Si: silicon with 2 Pt and 2 H added, structure 35f21c; DFT (r2SCAN); E_rel (start = 0): -0.28 eV